Compound, Symmetry, Method, Debye characteristic temperature from elastic data [K]
Pb₂HgSnTe₃Se, "Pm, monoclinic", PET-MAD-S 1.6 (machine-learned potential), 136.4
TiRu₄Ge₃, "Pmmm, orthorhombic", DFT (r2SCAN), 412.9
La4ZrSc3Bi2Sb2, C2, PET-OMat-S (machine-learned potential), 209.4
Ti3Co2Si3, Cmcm, MACE-MPA-0 (machine-learned potential), 564.8
ZnCdV₂O₇, "C2, monoclinic", DFT (PBEsol), 328.3
Hf₂FeCu, "Fm-3m, cubic", DFT (PBEsol), 269.9
K₅H₃F₂, "C2/m, monoclinic", DFT (PBEsol), 324.2
GaSn₂As, "I-42d, tetragonal", SevenNet-l3i5 (machine-learned potential), 123.7